PBEsol run on Hf6Sn3C4 (space group P63/mmc) finished: shear modulus = 95 GPa, Young's modulus = 236 GPa
r2SCAN run on Sr2Rh4B (space group I4/mmm, No. 139) finished: volume = 19.6 Å³/atom
r2SCAN run on ThPt12 (space group Immm) finished: volume = 17.1 Å³/atom
r2SCAN+rVV10 run on BeF2 (space group P-1), (010) surface finished: surface energy = 0.50 J/m2
r2SCAN run on V12O13 (space group R-3, No. 148) finished: density = 5.34 g/cm³, energy above competing phases = 21 meV/atom, cohesive energy = 6.05 eV/atom
r2SCAN run on Ag2MgGeS4 (space group I-4, No. 82) finished: density = 4.09 g/cm³, energy above competing phases = 3 meV/atom, cohesive energy = 3.55 eV/atom
r2SCAN run on Ru2Ir3B3 (space group P3m1), (10-10) surface finished: surface energy = 2.34 J/m2
r2SCAN+rVV10 run on ordered LiBiTe0.5Se1.5 (space group R-3m, No. 166) finished: net magnetic moment = 0.00 μB/atom
r2SCAN run on Ni3Sb2S2 (space group C2/m) finished: bulk modulus = 73 GPa
r2SCAN run on PbSi9O20 (space group I-4, No. 82) finished: net magnetic moment = 0.00 μB/atom
r2SCAN+rVV10 run on La3SnC(210) (space group Pm-3m, No. 221) finished: work function = 2.67 eV
r2SCAN run on PrHg3Te (space group Cmcm, No. 63) (remark: 4f moments left out) finished: net magnetic moment = 0.00 μB/atom
r2SCAN+rVV10 run on AgCdBeAlS4 (space group I-4, No. 82) finished: shear modulus = 27 GPa, Young's modulus = 72 GPa
r2SCAN run on wurtzite AlP (space group P63mc, No. 186) finished: formation energy = -0.74 eV/atom; vs lab value: AlP (F-43m): formation enthalpy = -166.5 kJ/mol (single crystal, 298 K)
r2SCAN run on tetragonal BaMoO4, neutral O vacancy defect (Vac_O) finished: change of the net moment by a vacancy = 0.00 μB
r2SCAN+U run on PbTe2O7 (space group P212121) finished: calculated least direct gap = 2.93 eV
r2SCAN+rVV10 run on Bi2SF4 (space group P-3m1, No. 164) finished: volume = 19.1 Å³/atom
r2SCAN run on NiBe3 (space group Pm-3m, No. 221) finished: volume = 8.4 Å³/atom
r2SCAN run on Li2Co12Ni7 (space group P-3m1, No. 164) finished: bulk modulus = 177 GPa
r2SCAN run on PdCdSb (space group F-43m, No. 216) finished: mean energy of a set of vacancies = 0.99 eV
r2SCAN run on Nb2SiC (space group P63/mmc, No. 194) finished: calculated band gap = 0.00 eV
r2SCAN run on Hf2Zr6C5O4(30-2) (space group C2/m, No. 12) finished: surface energy = 1.47 J/m2
r2SCAN run on La4NiAl(100) (space group F-43m, No. 216) finished: surface energy = 0.90 J/m2
r2SCAN run on Pd2AuIn (space group I4/mmm, No. 139) finished: formation energy = -0.47 eV/atom
r2SCAN run on Pd5AuSn2 (space group Immm, No. 71) finished: net magnetic moment = 0.00 μB/atom
r2SCAN run on Li2ZnF4 (space group Fd-3m) finished: density = 3.65 g/cm³, energy above competing phases = 24 meV/atom, cohesive energy = 4.06 eV/atom
r2SCAN run on Pt3ZnGa2 (space group P4/mmm) finished: density = 15.01 g/cm³, energy above competing phases = 129 meV/atom, cohesive energy = 4.59 eV/atom, states at Fermi level = 0.36 per eV per atom
r2SCAN run on Nb4Al4Si2C9 (space group P-3m1, No. 164), dilute Cu solute finished: heat of solution of Cu = 2.08 eV, heat of solution of Cu at saturation = 2.24 eV, change of volume by one atom of Cu = -0.6 Å³, excess of the heat at saturation over that from the element = 0.16 eV
r2SCAN run on Ru3Ir2ZnSi4 (space group P212121) finished: net magnetic moment = 0.00 μB/atom
HSE06 run on YIn2(BO3)3 (space group P-3c1, No. 165) finished: volume = 10.9 Å³/atom
a learned potential, on a structure that the potential relaxed and DFT didn't run on PrIrGe (space group P4/nmm, No. 129) finished: volume by a learned potential, on a structure that it relaxed and DFT didn't = 20.49 Å³ per atom, formation energy by a learned potential, on a structure that it relaxed and DFT didn't = -0.828 eV per atom, energy above rivals by a learned potential, on a structure that it relaxed and DFT didn't = 30 meV per atom
r2SCAN run on LaAl4 (space group I4/mmm, No. 139) finished: formation energy = -0.38 eV/atom; vs lab value: LaAl4 (β'): formation enthalpy = -176 kJ/mol, or -0.365 eV/atom